GGA-PBEsol predicts that FeSbAs (Pmn2_1) has a formation energy from the elements of -0.20 eV per atom.
SevenNet-0 (machine-learned potential) gives Na2LiAlF6 (Fm-3m) a formation energy from the elements of -3.12 eV per atom.
PET-OMat-S (machine-learned potential) predicts that Cd2HgSe2S (P3m1) has a formation energy from the elements of -0.48 eV per atom.
GGA-PBE gives SnPt2Se6 (R-3) (remark: doubtful: it includes the strain energy of another functional's geometry) a formation energy from the elements of -0.36 eV per atom.
MACE-MPA-0 (machine-learned potential) predicts that cubic spinel zinc indium sulfide has a formation energy from the elements of -0.63 eV per atom.
GGA-PBE predicts that Ta3WMo2 (Amm2) (remark: doubtful: it includes the strain energy of another functional's geometry) has a formation energy from the elements of -0.09 eV per atom.
SevenNet-l3i5 (machine-learned potential) gives a sheet of O3I (P-1) (1-layer slab) (remark: doubtful: it includes the strain energy of another functional's geometry) a formation energy from the elements of -0.10 eV per atom.
r²SCAN predicts that FeCoNi (I4mm) (remark: doubtful: it includes the strain energy of another functional's geometry) has a formation energy from the elements of -0.03 eV per atom.
GGA-PBEsol predicts that YInN2 (P4/mmm) has a formation energy from the elements of -0.80 eV per atom.
GGA-PBEsol predicts that Rb2AgSbCl6 (Fm-3m) has a formation energy from the elements of -1.29 eV per atom.
GGA-PBEsol predicts that Mg2SnSiN4 (Pc) has a formation energy from the elements of -0.84 eV per atom.
GGA-PBEsol predicts that InGa2N3 (Cm) (remark: doubtful: it includes the strain energy of another functional's geometry) has a formation energy from the elements of -0.33 eV per atom.
MACE-MPA-0 (machine-learned potential) predicts that Mg5Zn2O7 (C2/m) has a formation energy from the elements of -2.43 eV per atom.
r²SCAN gives HfZrCN (R3m) (remark: doubtful: it includes the strain energy of another functional's geometry) a formation energy from the elements of -1.57 eV per atom.
r²SCAN predicts that W2MoSi6 (C2/m) has a formation energy from the elements of -0.37 eV per atom.
GGA-PBE predicts that Ti4Ni4Ge2PtSi (Pm) has a formation energy from the elements of -0.66 eV per atom.
GGA-PBE predicts that In4Ga4P2Sb3As3 (C2) has a formation energy from the elements of -0.19 eV per atom.
GGA-PBEsol predicts that a sheet of W2MoTe2S2Se2 has a formation energy from the elements of -0.55 eV per atom.
SevenNet-0 (machine-learned potential) gives CuAuIn2 (Cmmm) a formation energy from the elements of -0.10 eV per atom.
PET-OMAD-S (machine-learned potential) predicts that SnPb5C2Ge4 (C2) has a formation energy from the elements of 0.73 eV per atom.
GGA-PBEsol predicts that Sc2GaAlS6 (Cm) has a formation energy from the elements of -1.35 eV per atom.
r²SCAN gives alpha-cristobalite silica (remark: doubtful: it includes the strain energy of another functional's geometry) a formation energy from the elements of -3.05 eV per atom. When it is measured, the formation enthalpy is -909.5 kJ/mol (α-cristobalite, 298 K).
revPBE+D3(BJ) predicts that ordered ZnS0.6Se0.4 (Cm) (remark: doubtful: it includes the strain energy of another functional's geometry) has a formation energy from the elements of -0.79 eV per atom.
rev-vdW-DF2 predicts that a sheet of InGaSSe (R3m) (1-layer slab) (remark: doubtful: it includes the strain energy of another functional's geometry) has a formation energy from the elements of -0.51 eV per atom.